1. α-quartz SiO2(0001) with a geminal silanol density of 9.7 × 10^14 OH/cm², etch step (*O)SiF3 + HF(g) → *OH + SiF4(g) (HF breaking the last Si-O back bond, with a neighbouring group of the surface as the proton's relay; once the site has reacted with 1 HF), 1.44 nm² cell: transition-state theory on HSE06-D3(BJ)//r2SCAN+rVV10 (remark: r2SCAN+rVV10 missed its lab check on barriers; a higher saddle may lie on the way) log10 of the rate of crossing the barrier in s⁻¹ (from the gas at 1 Torr, per free site, 25 °C) -9.0, log10 of the rate of crossing the barrier in s⁻¹ (from the gas at 1 Torr, per free site, 250 °C) -4.7, log10 of the rate of crossing the barrier in s⁻¹ (from the gas at 1 Torr, per free site, 600 °C) -2.3, log10 of the rate constant of crossing the barrier in s⁻¹ (from the adsorbed state, 25 °C) -7.5, log10 of the rate constant of crossing the barrier in s⁻¹ (from the adsorbed state, 250 °C) 0.6, log10 of the rate constant of crossing the barrier in s⁻¹ (from the adsorbed state, 600 °C) 4.9
2. hydrogen-terminated silicon (110) with one Si-H bond per top-layer atom, etch step (*Si)(*SiH)2SiH + H2O(g) → (*Si)(*SiH)SiH(OH) + *SiH2 (H2O breaking the Si-Si chain bond), 1.25 nm² cell: transition-state theory on rev-vdW-DF2//r2SCAN+rVV10 (remark: r2SCAN+rVV10 missed its lab check on barriers) log10 of the rate of crossing the barrier in s⁻¹ (from the gas at 1 Torr, per free site, 25 °C) -24.3, log10 of the rate of crossing the barrier in s⁻¹ (from the gas at 1 Torr, per free site, 250 °C) -12.8, log10 of the rate of crossing the barrier in s⁻¹ (from the gas at 1 Torr, per free site, 600 °C) -6.6, log10 of the rate constant of crossing the barrier in s⁻¹ (from the adsorbed state, 25 °C) -17.9